Calculated properties

Calculations on PtPdMg4 [C2/m] with r2SCAN yield a L* (CIELAB colour) of 82, an a* value of 2, a yellowness (b*) of 4 and a chroma (C*_ab) of 5.
With r2SCAN+rVV10, we obtain for C18H14F4I2N4 [C2/m] a 2p orbital population per C atom (occupied states) of 2.6, a mean energy of the filled carbon 2p states measured from the valence band edge of -5.28 eV, a 1s orbital population per H atom (occupied states) of 0.6, a mean energy of the filled hydrogen 1s states measured from the valence band edge of -5.09 eV, a 2p orbital population per N atom (occupied states) of 3.6 and a mean energy of the filled nitrogen 2p states measured from the valence band edge of -3.59 eV.
With r2SCAN+rVV10, we obtain for RhSeCl [P3m1] a formation energy from the elements of -0.76 eV/atom.
With r2SCAN, we obtain for Hf2NiCu3Ga2 [P3m1] a modulus of rigidity of 73.7 GPa, an elastic modulus of 191 GPa, a Poisson's ratio (μ) of 0.29, a mass per unit volume of 10.6 g/cm^3, a bulk modulus of 154 GPa and a universal elastic anisotropy index of 0.18.
With r2SCAN, we obtain for MnPdCu4 [C2/m] a total magnetic moment per atom of 0.74 μB/atom.
Calculations on Sr2Cu(OH)6 [P21/c] with r2SCAN+U yield a shortest O–H bond length of 0.97 Å, a shortest Cu–O bond length of 1.96 Å and a shortest Sr–O bond length of 2.50 Å.
With r2SCAN+rVV10, we obtain for BaAgAuSb2 [I-4m2] a computed SOC-corrected band gap of 0.00 eV.
With r2SCAN+rVV10, we obtain for C4H6O3 [P2_1/c] a Bader volume averaged over C sites of 7.9 Å³, a Bader volume averaged over H sites of 4.5 Å³ and a Bader volume averaged over O sites of 16.3 Å³.